Calculated properties

According to PET-MAD-S 1.6 (machine-learned potential), a neutral Se(B) center in Y5BSe4 (space group I4/m) (pure-element reservoirs, 40-atom supercell) has a formation energy of -2.90 eV.
At the TM level, a neutral Zn vacancy (9-fold site) in SrMg6Zn4 (space group P-6m2) (33-atom cell, from the pure elements) (remark: doubtful: it includes the strain energy of another functional's geometry) shows a formation energy of 0.66 eV.
At the HSE06 level, a neutral Va(C) center (next to 1 V and 5 Zr) in V2Zr3C5 (space group C2/m) (pure-element reservoirs, 30-atom supercell) (remark: doubtful: it includes the strain energy of another functional's geometry) shows a formation energy of 0.18 eV.
At the SG4 level, a neutral In-on-Au antisite in AuCuIn2Sn4 (space group P3m1) (32-atom cell, from the pure elements) (remark: doubtful: it includes the strain energy of another functional's geometry) shows a formation energy of 0.55 eV.